Calculated properties

Lu2Ir2Be in No. 71 was studied in DFT (PBEsol), where its lowest plasma frequency of any direction equals 3.24 eV, its highest plasma frequency of any direction equals 5.48 eV, its root-mean-square Fermi velocity equals 5.62 10⁵ m/s, its resistivity times mean free path equals 17.3 10⁻¹⁶ Ω m², its resistivity times mean free path, along the best axis equals 10.9 10⁻¹⁶ Ω m² and its resistivity times mean free path, along the worst axis equals 24.8 10⁻¹⁶ Ω m².